r2SCAN shifted to the HSE06 gap gives LiSbS2 (space group R-3, No. 148) a refractive index for 589 nm light polarised normal to the c axis of 3.16 and a refractive index n_c at 589 nm of 2.91.